CH$_2$OH* → CH$_2$* + OH* on Al-terminated RuAl(100) by RPBE//rev-vdW-DF2 → E$_{TS}$ − E$_{IS}$, with the adsorbed reactant as initial state 0.56 eV
dissociation of adsorbed CH$_3$N into CH$_2$N* and H* on Si-terminated t-WSi$_2$(112) (tetragonal) by rev-vdW-DF2 (remark: this method missed its lab check; the surface itself rearranges) → E$_{TS}$ − E$_{IS}$, with the adsorbed reactant as initial state 1.42 eV
c-[CCCHCHCH]* → CHCHCHCC* on Mo(111) by RPBE//rev-vdW-DF2 → E$_{TS}$ − E$_{IS}$, with the adsorbed reactant as initial state 0.99 eV
dissociation of adsorbed CuO(acac) into adsorbed CuO and adsorbed acetylacetonate on the (111) surface of Cu, acac: acetylacetonate by RPBE//rev-vdW-DF2 (remark: an earlier saddle may be higher) → E$_{TS}$ − E$_{IS}$, with the adsorbed reactant as initial state 0.90 eV
elementary step *SiH$_3$Cl → *SiH$_2$Cl + *H on the Si/Ti-terminated (131) facet of TiSi$_2$ (C54 structure, a < b < c) by RPBE//rev-vdW-DF2 (remark: it probably has a faster way to split) → E$_{TS}$ − E$_{IS}$, with the adsorbed reactant as initial state 0.01 eV, transition-state energy relative to the gas-phase reactant -0.69 eV
loss of one H atom from adsorbed HCOO to the Ir(111) surface, leaving CO$_2$* and H* by rev-vdW-DF2 (remark: this method missed its lab check) → E$_{TS}$ − E$_{IS}$, with the adsorbed reactant as initial state 1.14 eV
SiHBr* → SiH* + Br* on the Si-terminated (10$\bar{1}$1) surface of hexagonal MoSi$_2$ by optB88-vdW//rev-vdW-DF2 (remark: the same calculation in rev-vdW-DF2 missed its lab check) → E$_{TS}$ − E$_{IS}$, with the adsorbed reactant as initial state 0.37 eV
decomposition of chemisorbed or physisorbed AlH$_2$I to surface-bound AlHI and H on Al/Ir-terminated IrAl(110) by r²SCAN+rVV10//rev-vdW-DF2 (remark: the same calculation in rev-vdW-DF2 missed its lab check; a bond is so stretched that an adsorbate may be little more than its pieces) → E$_{TS}$ − E$_{IS}$, with the adsorbed reactant as initial state 0.12 eV